h-boron nitride, B-C pair (B_N–C_N), at the measured lattice, charge 0, spin 1/2, about C1 symmetry, nucleus: B with 3 B at 1.59 to 1.76 Å and 1 C at 1.87 Å, part of the defect and with the most spin
functional: HSE06
remark: in a test radical the isotropic part was over 25% off the all-electron value
¹¹B isotropic HFCC: 15.4 MHz
axial part b of the boron-11 hyperfine tensor (where A∥ = a + 2b): 27.1 MHz